schafarzikite-type MgSb2O4 by r²SCAN → principal EFG component Vzz at the Mg site 1.31 ×10²¹ V/m², EFG asymmetry parameter η at the Mg site 0.06, abs(CQ) for Mg 6.30 MHz, maximum magnesium nuclear quadrupole resonance (NQR) frequency 1.89 MHz, principal EFG component Vzz at the Sb site -38.7 ×10²¹ V/m², EFG asymmetry parameter η at the Sb site 0.16
Tl2TiW3O12 (space group R-3m) by r²SCAN → me* 1.30 m0
BaDy2Te4 (space group Pnma) by r2SCAN+rVV10 → VB1–VB2 splitting 0.11 eV
Na2AgSrF8 (space group P-1) by r²SCAN → me* 19.00 m0
NaPdPu2S4 (space group Cmcm) by r²SCAN → magnetisation μ0M 0.58 T, spin polarization at the Fermi level 91 %
RbMn2Cl5 (space group Cmcm) by r2SCAN+U+rVV10 → electron density-of-states effective mass 9.2 m0, CB effective density of states at 300 K 7e+20 per cm³, gap to the next-higher conduction band in the same spin channel 0.00 eV, valence-band hole effective mass 20 m0, hole DOS mass mdh 15 m0, 300 K effective density of valence-band states NV 1.5e+21 per cm³
BaCa2Y6O12 (space group P-6) by r²SCAN → mean atoms-in-molecules (AIM) basin volume for Ba 23.0 Å³, mean atoms-in-molecules (AIM) basin volume for Ca 12.3 Å³, mean atoms-in-molecules (AIM) basin volume for Y 12.4 Å³, mean atoms-in-molecules (AIM) basin volume for O 15.3 Å³
K3EuSi3O8(OH)2 (space group Pnma) by r²SCAN → mean atoms-in-molecules (AIM) basin volume for K 20.3 Å³, mean atoms-in-molecules (AIM) basin volume for Eu 15.4 Å³, mean atoms-in-molecules (AIM) basin volume for H 1.5 Å³, mean atoms-in-molecules (AIM) basin volume for Si 2.8 Å³, mean atoms-in-molecules (AIM) basin volume for O 17.8 Å³
YSc3Mg3 (space group P6_3/m) by r²SCAN → shortest Sc–Mg distance 3.16 Å, shortest Y–Mg distance 3.27 Å
V12AuGa3 (space group Pmmm) by r²SCAN → plasma energy 1.69 eV, r.m.s. Fermi speed 1.27 ×10⁵ m/s, product of electrical resistivity ρ and carrier mean free path λ 24.2 ×10⁻¹⁶ Ω m², ωp,min 1.66 eV, largest principal value of ωp 1.73 eV, ρ × λ (best axis) 23.0 ×10⁻¹⁶ Ω m²
Sn2VF6 (space group C2/m) by r2SCAN+U+rVV10 → hole DOS mass mdh 7.8 m0, 300 K effective density of valence-band states NV 5.5e+20 per cm³, separation of the two highest valence bands in the VBM spin channel 0.08 eV
AcAlTeO6 (space group P-31c) by r²SCAN → average volume per atom 13.6 Å3/atom
ThSiO4 (space group I41/amd) by r²SCAN → hydrostatic pressure coefficient of the energy gap 20.5 meV/GPa, calculated dE_g/d ln V -3.55 eV, calculated dE_g^dir/d ln V -5.01 eV, bulk modulus under hydrostatic loading 173 GPa
La8Mg2Ag (space group C2/m) by r²SCAN → density of states at the Fermi level 1.14 per eV per atom
Rb3Dy3HfSe8 (space group R-3m) by r2SCAN+rVV10 → VB1–VB2 splitting 0.00 eV
Ti3Ga3Al2 (space group Pmmm) by r²SCAN → shortest Ti–Ga distance 2.68 Å, shortest Ga–Al distance 2.72 Å, shortest Ti–Al distance 2.78 Å